crystal	space group	method	stiffness coefficient c11 [GPa]	stiffness coefficient c12 [GPa]	stiffness coefficient c13 [GPa]	stiffness coefficient c33 [GPa]	stiffness coefficient c44 [GPa]	stiffness coefficient c66 [GPa]
Li₄TaO₅	No. 87	r²SCAN	131	48.5	52.2	318	78.8	51.7